Calculated properties

YAg40Sb7S32 (Cm, no. 8) by r2SCANh → calculated bandgap 1.48 eV
Bi2TeS5 (P21/m), scheme: MBD-FI, parts: layers by HSE06+TS (on r2SCAN+rVV10's structures) → E_exf (HSE06+TS) 27.4 meV Å⁻²
YFeW2O8 (P-1) by r2SCAN+U → modulus of rigidity (G) 52 GPa, Young modulus 138 GPa
CaHf7O15 (P1) by r²SCAN → average volume per atom 11.7 Å³/atom
Mg14FeSnSi8O32 (P-1, no. 2) by r2SCANh → calculated bandgap 2.92 eV
Pr3Re2O9 (P-1, no. 2) by HSE → average volume per atom 13.6 Å³/atom
D03 Fe3Co, isolated Ag solute atom by r²SCAN → solution energy of Ag relative to its pure element 1.58 eV, Ag dissolution enthalpy under solute-saturated conditions 1.58 eV, volume change per Ag solute atom 8.2 Å3
Ca2Ti3O8 (C2/m, no. 12), (1 0 0) surface, against: water by HSE06, as a correction to r2SCAN+rVV10 → HSE06 ionization potential 4.47 eV, electron affinity χ calculated with HSE06 0.04 eV
Sc4Bi3Te (Cmmm) by r2SCAN+rVV10 → average volume per atom 26.4 Å³/atom
CsHg2Br5 (P21/m, no. 11) by r²SCAN → E_form -0.96 eV atom⁻¹
Li2SrBi2 (P4/nmm, no. 129) by r2SCAN+rVV10 → E_form -0.77 eV atom⁻¹
Sc3Sb2Te (Immm, no. 71) by r2SCAN+rVV10 → incompressibility 71 GPa
In2BiAs (P-4m2, no. 115) by r2SCAN+rVV10 → incompressibility 47 GPa
scheelite-type lanthanum arsenate by r2SCAN+rVV10 → crystallographic density Dx 5.83 g/cm³, atomisation energy per atom 5.74 eV atom⁻¹
Rb2AgIn7 (P-4m2), (112) surface by r²SCAN → specific surface energy 0.47 J/m²
MgHg3S4 (P-43m) by r²SCAN → crystallographic density Dx 6.24 g/cm³, E_hull (compound itself excluded from the hull) 39 meV/atom, atomisation energy per atom 2.41 eV atom⁻¹